First-principles data

BeZnGe2As4 (Pc, no. 7) was studied in py-sc-fermi, on r2SCAN's energies with HSE06's band edges (remark: or more), where its log10 of the dissolved acceptor concentration in cm⁻³ equals 20.8.